Calculated properties

orthorhombic cadmium selenite (CdSeO3) [Pnma, #62], (010) plane strained biaxially by +2.4%, remaining dimensions unchanged by PBEsol → ΔE vs. the undeformed cell 8.162 meV per atom, average in-plane normal stress (+ tensile, − compressive) 4.032 GPa
layered hexagonal aluminium nitride, (10-10) in-plane biaxial strain of -1.5% by r2SCAN → ΔE vs. the undeformed cell 4.867 meV per atom, average in-plane normal stress (+ tensile, − compressive) -5.299 GPa